Calculated properties

Crystal  Case  Functional  Remark  Result
otherwise H-covered Si(001)-2×1  reaction GeH4(g) → GeH3* + H* (dissociative adsorption) at neighbouring atoms of two dimers in one row (bare Si and bare Si), 2.36 nm² cell  HSE06-D3(BJ)//r2SCAN+rVV10  r2SCAN+rVV10 missed its lab check on barriers; the saddle may be that of another motion  activation barrier relative to the adsorbed state 0.03 eV; saddle-point energy relative to the separated reactants -0.21 eV; ΔE‡_rev 2.53 eV
bare GaN(10-10)  etch step (*N)2(*NH)GaCl → the surface without it + GaCl(g) (GaCl leaving; once the site has reacted with 1 HCl), 0.99 nm² cell  HSE06-D3(BJ)//r2SCAN+rVV10  not checked against measurements; a higher saddle may lie on the way; a spin crossing wasn't calculated; it's only for a move to another site; the saddle covers only part of the step; the saddle may be that of another motion  reaction barrier 3.78 eV; transition-state energy relative to the adsorbed products 0.12 eV; effective barrier (largest energy rise from an earlier to a later state along the pathway, including desorption) 7.21 eV
bare ruthenium(0001)  reaction C2F3O2* → CF3* + CO2 at a full inhibitor layer of CF3COOH (bound by CF3COOH → C2O2F3* + ½ H2; 6.3 per nm²), 1.57 nm² cell  rev-vdW-DF2//r2SCAN+rVV10  r2SCAN+rVV10 missed its lab check on layers' densities and losses; other bonds change too  reaction barrier 2.02 eV; energy change of reaction, with the gaseous product released from the surface -0.11 eV
amorphous SiO₂ film surface with an areal OH density of 4.1/nm²  reaction O-H* + SiH(NMe2)3 → O-SiH(NMe2)2* + HNMe2 (SiH(NMe2)3 = tris(dimethylamino)silane), 1.45 nm² cell  r2SCAN+rVV10  this method missed its lab check on barriers; one patch of a glass that a learned potential made; the slab has a lower form  activation energy from the adsorbed state 0.61 eV; E_TS − E(separated reactants) -0.66 eV